DFT results

formula & space group & method & result \\
\hline
Ir1 Nb1 Sr1 & No. 129 & r2SCAN & mean Bader basin volume (Sr) 22.2 Å³; mean Bader basin volume (Nb) 16.6 Å³; mean Bader basin volume (Ir) 37.6 Å³ \\
Ba2 Ca3 Sr6 & No. 71 & r2SCAN & mean Bader basin volume (Ba) 46.8 Å³; mean Bader basin volume (Sr) 49.5 Å³; mean Bader basin volume (Ca) 77.8 Å³ \\
cobalt(II) metavanadate (CoV₂O₆) & No. 14 & r2SCAN+U & mean Bader basin volume (Co) 8.6 Å³; mean Bader basin volume (V) 6.5 Å³; mean Bader basin volume (O) 11.9 Å³ \\
thorium tellurite (Th(TeO₃)₂) & No. 14 & r2SCAN & mean Bader basin volume (Th) 17.5 Å³; mean Bader basin volume (Te) 19.0 Å³; mean Bader basin volume (O) 15.2 Å³ \\